At the hybrid DFT (HSE06) level, InCuTe2 (P-421m, #113) (in the ScCuTe2 lattice) shows a calculated band gap of 0.0 eV. In the lab, unstrained InCuTe2 (chalcopyrite, I-42d) shows a band gap of 0.95 eV (298 K). At the DFT (LDA) level, Li5Pd (P-62m, #189) shows a V/N of 15 Å³/atom. According to PBEsol+DMFT, Mn4SSeTe2 (R3m, #160) has a long-time d-shell moment in the paramagnet (maximum over sites) of 4.438 μ_B and a largest instantaneous d-shell moment m_inst of 4.486 μ_B. According to DFT-PBEsol, CaZn4Se5 (I-4m2, #119) has a V/N of 24 Å³/atom. At the r2SCAN+D3(BJ) level, Zr3Sb (Pmmn, #59) shows a density of states within about 0.2 eV of the Fermi energy of 0.894 states/eV per atom. At the DFT (r2SCAN) level, LiCdP (P63mc, #186) shows a V/N of 19 Å³/atom. According to DFT (LDA), rock-salt TaC (Fm-3m, #225) (biaxial ε∥ = -1.5%, (110) plane) (remark: without LO-TO splitting) has a highest-frequency Γ mode without LO–TO splitting of 626 1/cm. According to DFT (r2SCAN), CsRbKAt3 (C2/m, #12) has a hole effective mass (harmonic mean over directions) of 1.039 m0 and an enthalpy of mixing ΔH_mix from the P-3m1 end members CsK2At3 and CsRb2At3 of 1.948 meV per atom.